second transition state in the aqueous cleavage of the Sc-N bond of Sc(OH)F(H2O)-NHSc(OH)2(H2O) (a cluster model of ScN) by H2O2 (keeping its O-O bond), 3 further explicit waters, etchant at 1 mol/L, a path on which the metal first binds the new group; at this point: Sc-N breaks and H transfer | B3LYP-D4/C-PCM | Sc–N distance to the leaving group 2.827 Å | imaginary-mode frequency νi (magnitude) 258 1/cm